Calculated properties

compound; symmetry; system; experiment; theory; remark; static relative permittivity
Zn2AlGaP2O2; Pc; -; -; PBEsol; doubtful; 13.2
RbKBaSrI6; R3; -; -; r2SCAN; -; 5.8
NaAgF2; P63/mmc; -; -; PBEsol; -; 8.3
Al2Se3; I41md; -; -; r2SCAN; -; 6.8
AlB4N3P2; Imm2; -; -; PBEsol; doubtful; 11.5
BAl2N3; Imm2; -; -; PBEsol; -; 10.7
zinc-blende GaN; F-43m; applied [110]–[001] shear of +3%; unstrained GaN (zincblende, F-43m): static permittivity = 9.3; PBEsol+D3(BJ); -; 10.3
KIrS2; P63/mmc; -; -; PBEsol; -; 11.1
K6B2AsP3; P1; -; -; r2SCAN; -; 8.7
ScGaAl2N4; Cm; -; -; PBEsol; -; 10.5
CdSiN2; I-42d; biaxial ε∥ = +2.4%, (001) plane; -; LDA; -; 11.8
Sr2CaB2O6; C2/m; -; -; r2SCAN; -; 11.5
SnSi5C6; P-4m2; -; -; PBEsol; doubtful; 11.1
BeMgSe2; C2; -; -; PBEsol; -; 8.2
LiNbO3-type ZnTiO3; -; uniaxial [0001] strain of -1.5%; unstrained ZnTiO3 (R-3): static permittivity = 19 (microwave dielectric resonator); r²SCAN+D3(BJ)-ATM; -; 34.9
CsTaOBrCl3; P1; -; -; PBEsol; -; 7.6
Ca3CdO4; Cmmm; -; -; r²SCAN+D3(BJ)-ATM; -; 14.3
LiGaSSe; I212121; -; -; PBEsol; -; 8.3
Mg2STe; R3m; +1.5% shear strain between [1-100] and [0001]; -; PBEsol; -; 7.8
CaAl2SiGeO8; P3; -; -; r2SCAN; -; 6.6
Ba4SbTe2I; I4/mmm; -; -; r2SCAN; doubtful; 12.6
Cd2InPN4; Pmn21; -; -; r2SCAN; doubtful; 11.8
LaNaOS; P4/nmm; -; -; PBEsol; -; 21.2
YAgSe2; P-421m; -; -; r²SCAN+D3(BJ)-ATM; -; 16.7